First-principles data

At the r²SCAN level, the (113) AlZnPt6 surface (No. 123) shows a work function of 5.10 eV.
According to r2SCAN+U+rVV10, Fe4GeB4O20S2 (No. 147) has a largest atomic moment of 3.94 μB, a magnetisation of 0.00 T and a lead of parallel spins over the best other order of -60 meV per magnetic atom.
At the r²SCAN level, WAc6O12 (No. 148) shows a volume of 17.6 Å³ per atom.
At the HSE06 level, Ti11Zr2Hf2Cs8GeO35Te (No. 1) shows a calculated least direct gap of 3.43 eV.
According to r²SCAN, the (110) andalusite-type Al2GeO5 surface has a surface energy of 0.77 J/m².
At the r²SCAN level, Sn2Mn3Zr3Si (No. 189) (elements: metals) shows an energy of the cheapest swap of two unlike atoms of 0.22 eV.
According to r2SCANh, Mg2AsN3 (Cmc21) has a volume of 11.9 Å³ per atom.
According to r²SCAN, MnReB4 (No. 51) has a volume of 8.5 Å³ per atom.
At the r2SCAN+rVV10 level, Co3O5C (No. 38) shows a formation energy of -1.05 eV per atom.
At the r2SCAN+U level, La17GdCu6O36 (C2/m) shows a density of 6.51 g/cm³ and an energy above competing phases of 14 meV/atom.
According to r2SCAN+rVV10, CsLi3Si4O10 (C2/m) has a calculated band gap of 4.88 eV.
At the r²SCAN level, Co2SiN3 (No. 36) shows a density of 5.11 g/cm³, an energy above competing phases of 149 meV/atom, a cohesive energy of 5.10 eV/atom and a states at Fermi level of 0.18 per eV per atom.
At the r²SCAN level, Pa3Co20B6 (Fm-3m) shows a formation energy of -0.20 eV per atom.
According to a hydrogen-like model (on r2SCAN's band mass), F_O in HfCd2O4 (No. 91) (remark: a hydrogen-like estimate) has a F's donor level below the conduction-band bottom, by HSE06 of 0.02 eV and a defect's deepest level by HSE06, from the nearer band edge of 0.02 eV.
At the r2SCAN+rVV10 level, Zn2GeTe4 (I-42m) shows a magnetic moment of 0.00 μB per atom.
According to the study of doping limits (r2SCAN+rVV10, against HSE06's band edges), NaSiSe2 (No. 2) has a n-type doping limit below the conduction-band bottom of 0.37 eV, a p-type doping limit above the valence-band top of 0.67 eV and a lower doping limit of 0.37 eV.
According to r2SCANh, Nb4Zr4ScLi11Te8O48 (No. 1) has a volume of 11.2 Å³ per atom.
At the r²SCAN level, Ta (P6/mmm) (remark: the magnetic order is undecided) shows a largest atomic moment of 0.07 μB, a magnetisation of 0.02 T, a size of the spin polarisation at Fermi level of 6 % and a lead of parallel spins over the best other order of 0.2 meV per magnetic atom.
At the HSE06 level, AsI3 (No. 148) shows a calculated band gap of 2.83 eV. Measurements on it find a band gap of 2.08 eV (293 K, indirect, optical absorption).
According to r²SCAN, H_i in Sn6InBiTe8 (No. 123) has a binding energy of one added H atom of -0.84 eV, a volume that one added H atom takes up of 35.8 Å³ and a change of the cell's net moment with one H atom added of 0.00 μB.
At the HSE06 level, TlBe31AsTe31 (P1) shows a calculated band gap of 1.92 eV.
According to r²SCAN, the (010) Al5Si18C20PN4 surface (No. 6) (remark: may be polar) has a surface energy of 2.99 J/m².
According to r²SCAN, Cu3Hf8Y2Ca3SrTe6 (No. 65) has a density of 7.75 g/cm³, an energy above competing phases of 52 meV/atom, a cohesive energy of 4.98 eV/atom and a states at Fermi level of 0.36 per eV per atom.
According to r²SCAN, Mo2HfO8 (No. 198) has a volume of 17.4 Å³ per atom.
According to r2SCAN+rVV10, MoWZrO8 (No. 4) has a volume of 12.7 Å³ per atom.
At the r²SCAN level, Li15Mg3N7 (P3m1) shows a formation energy of -0.55 eV per atom.
According to r2SCAN+rVV10, the (110) surface of Lu4Pd3 (I4/mmm) has a surface energy of 1.35 J/m².
At the HSE06 level, InMg2SbN4 (No. 31) shows a calculated least direct gap of 2.24 eV.
At the r2SCAN+rVV10 level, V5CrF24 (No. 3) shows a shear modulus of 24 GPa and a Young's modulus of 58 GPa.
At the r2SCAN+rVV10 level, AlCd2CuTe4 (No. 82) shows a bulk modulus of 50 GPa.
At the r²SCAN level, AlNiCuBr6 (No. 146) shows a volume of 25.7 Å³ per atom.
According to r2SCAN+U, FeSn(BO3)2 (R-3) has a volume of 9.9 Å³ per atom.